According to DFT (r2SCAN), the O(i)–O(i) complex in monoclinic HfO2 (space group P21/c, no. 14) (charge +2, C1 symmetry, atom: the defect's O with the longer distance to its nearest O, with 1 O and 3 Hf as neighbours) has an ωE (stiffest axis, all other atoms clamped) of 659 cm-1, an Einstein wavenumber along the intermediate principal axis (all other atoms fixed) of 423 cm-1 and an Einstein-oscillator wavenumber ν̃_E for one atom vibrating along its axis of smallest force constant in an otherwise rigid lattice of 255 cm-1.
At the PBEsol at r2SCAN's lattice level, Ge on Si's site next to O on C's site in 4H-SiC (space group P63mc) (4H polytype, charge +2, C3v symmetry, atom: the defect's O, with 3 Si and 1 Ge as neighbours) shows an ωE (stiffest axis, all other atoms clamped) of 407 cm-1.